Simulation summary

Q: What does r²SCAN+rVV10 give for Be2Si2P3As [Pm] (P1 order with 50% unlike pairs) (remark: doubtful: it includes the strain energy of another functional's geometry)?
A: The energy relative to the C2 order is 80.78 meV/atom.

Task: estimate the PBEsol+D3(BJ) result for ordered MgSnP₀.₅As₁.₅ [Pm] (remark: doubtful: it includes the strain energy of another functional's geometry).
Answer: energy relative to the C2 order 32.92 meV/atom